Calculated properties

Compound  Symmetry  Case  Method  Result
Pr3Mg2Ga9  Immm  -  DFT-r2SCAN  formation energy -0.6 eV/atom
CdAsP  I2_12_12_1  temperature: 300, mass of: Cd, mass: 65.4  Boltzmann equation in r2SCAN, with Cd's mass set to 65.4  mean lattice thermal conductivity at 300 K by the Boltzmann equation in r2SCAN, with one element's mass changed 5.37 W/(m K); lattice thermal conductivity in its best direction at 300 K by the Boltzmann equation in r2SCAN, with one element's mass changed 7.55 W/(m K); lattice thermal conductivity in its worst direction at 300 K by the Boltzmann equation in r2SCAN, with one element's mass changed 3.90 W/(m K); ratio of the best direction's lattice thermal conductivity to the worst's at 300 K by the Boltzmann equation in r2SCAN, with one element's mass changed 1.94; mean lattice thermal conductivity with one isotope of each element at 300 K by the Boltzmann equation in r2SCAN, with one element's mass changed 5.41 W/(m K); mean width of the phonons, as a share of their frequency, at 300 K by the Boltzmann equation in r2SCAN, with one element's mass changed 1.52 %
SrGe4O9  P321  (11-21) surface  DFT-r2SCAN  surface energy 0.9 J/m2
Ba3CeTe7  Imm2  -  perturbation theory (r2SCAN)  electronic permittivity, as AMSET was given it 10.4
VFe6Ge  R-3m  -  DFT-r2SCAN  shear modulus 75 GPa; Young's modulus 194 GPa
Ta2W5  R-3m  -  DFT-r2SCAN  width of the hyperbolic range of photon energy 0.00 eV; chroma C* 4; lightness L* 79.5; redness a* 1; yellowness b* 3; least plasma energy over polarisations 5.83 eV
Y4InN3  P63/mmc  -  DFT-r2SCAN  formation energy -1.6 eV/atom
silicon monoselenide  Pmna  -  r2SCAN+rVV10  formation energy -0.3 eV/atom
Sc4Sb3Se  Cmmm  (0 1 0) surface  DFT-r2SCAN  surface energy 0.6 J/m2
1T-SiTe2  P-3m1  -  DFT-r2SCAN  root-mean-square Fermi velocity 5.15 10⁵ m/s; plasma frequency along a 4.12 eV; plasma frequency along b 4.12 eV; plasma frequency along c 2.23 eV; mean plasma frequency within the layers in r2SCAN 4.12 eV
Sc2GeO5  P21/c  -  DFT-r2SCAN  formation energy -3.1 eV/atom
NdTbS3  Pnma  -  Boltzmann equation in r2SCAN  share of the lattice thermal conductivity that is tunnelling between modes at 300 K by the Boltzmann equation in r2SCAN 7.55 %; ratio of the best direction's lattice thermal conductivity to the worst's at 300 K by the Boltzmann equation in r2SCAN 2.25; lattice thermal conductivity in its worst direction at 300 K by the Boltzmann equation in r2SCAN 1.82 W/(m K); mean width of the phonons, as a share of their frequency, at 300 K by the Boltzmann equation in r2SCAN 2.05 %; mean lattice thermal conductivity in r2SCAN at 300 K 2.79 W/(m K)